DFT results

Task: estimate the DFT (r2SCAN) result for monoclinic Mo2Ta5Ti5 (C2/m).
Answer: CIELAB lightness L* 75, CIELAB a* (+ red, − green) 5, CIELAB b* 0.00 and CIELAB chroma C* 5

Q: What does DFT (r2SCAN) give for orthorhombic Rh4Hf3Si4 (Immm)?
A: The CIELAB lightness L* is 76, the CIELAB a* (+ red, − green) is 2, the CIELAB b* is -1 and the CIELAB chroma C* is 2.

Q: What does DFT (r2SCAN) give for Nb2Pd8Ga (Immm)?
A: The CIELAB lightness L* is 81, the CIELAB a* (+ red, − green) is 1, the CIELAB b* is -2 and the CIELAB chroma C* is 3.

Task: estimate the DFT (r2SCAN) result for monoclinic Zn11PtHf (C2/m).
Answer: CIELAB lightness L* 79, CIELAB a* (+ red, − green) 3, CIELAB b* 3 and CIELAB chroma C* 4

Q: What does DFT (r2SCAN) give for tetragonal Cu4MgCa2Si3 (P-4m2)?
A: The CIELAB lightness L* is 76, the CIELAB a* (+ red, − green) is 8, the CIELAB b* is 6 and the CIELAB chroma C* is 10.

Task: estimate the DFT (r2SCAN) result for monoclinic Sn2AgSr2 (C2/m).
Answer: CIELAB lightness L* 74, CIELAB a* (+ red, − green) 0.00, CIELAB b* -3 and CIELAB chroma C* 3

Task: estimate the DFT (r2SCAN) result for tetragonal Pd4TiMg3 (P4/mmm).
Answer: CIELAB lightness L* 81, CIELAB a* (+ red, − green) 0.00, CIELAB b* 7 and CIELAB chroma C* 7

Q: What does DFT (r2SCAN) give for orthorhombic WErC2 (Pnma)?
A: The CIELAB lightness L* is 74, the CIELAB a* (+ red, − green) is 0.00, the CIELAB b* is 4 and the CIELAB chroma C* is 4.

Q: What does DFT (r2SCAN) give for Mg2Ag8Zn (Imm2)?
A: The CIELAB lightness L* is 95, the CIELAB a* (+ red, − green) is -3, the CIELAB b* is 8 and the CIELAB chroma C* is 8.

Q: What does r2SCAN+rVV10 give for monoclinic SrAs2 (P2_1/m)?
A: The CIELAB lightness L* is 66, the CIELAB a* (+ red, − green) is 3, the CIELAB b* is -1 and the CIELAB chroma C* is 3.

Q: What does DFT (r2SCAN) give for orthorhombic In2RuCe (Cmcm)?
A: The CIELAB lightness L* is 76, the CIELAB a* (+ red, − green) is 1, the CIELAB b* is 4 and the CIELAB chroma C* is 4.

Task: estimate the DFT (r2SCAN) result for cubic copper ditelluride (CuTe2) (Pa-3).
Answer: CIELAB lightness L* 76, CIELAB a* (+ red, − green) 1, CIELAB b* 1 and CIELAB chroma C* 2

Task: estimate the DFT (r2SCAN) result for orthorhombic Ir4Sr3Ge4 (Immm).
Answer: CIELAB lightness L* 78, CIELAB a* (+ red, − green) -1, CIELAB b* 5 and CIELAB chroma C* 5

Q: What does DFT (r2SCAN) give for tetragonal InTiHf2 (I4/mmm)?
A: The CIELAB lightness L* is 79, the CIELAB a* (+ red, − green) is -1, the CIELAB b* is 4 and the CIELAB chroma C* is 5.

Task: estimate the r2SCAN+rVV10 result for monoclinic Pd2Ba3As4 (C2/m).
Answer: CIELAB lightness L* 70, CIELAB a* (+ red, − green) 1, CIELAB b* 2 and CIELAB chroma C* 2

Task: estimate the DFT (r2SCAN) result for trigonal Al7Zn2 (P-31m).
Answer: CIELAB lightness L* 95, CIELAB a* (+ red, − green) -1, CIELAB b* -1 and CIELAB chroma C* 1